DFT results

| Compound | System | Theory | Remark | Nuclear quadrupole coupling constant C_Q of ⁶⁷Zn [MHz] |
|---|---|---|---|---|
| amorphous InGaZnO4 quenched at 270 K/ps | Zn atom (bonded to 4 O; 2.77 Å from the defect) at interstitial H (charge +1; as a hydroxyl; nearest metals In at 2.4 Å, In at 2.6 Å, Zn at 2.8 Å, Zn at 2.8 Å and Ga at 2.8 Å) | LAK on r2SCAN geometries | such values missed their lab check; a learned potential made the glass | -27.5 |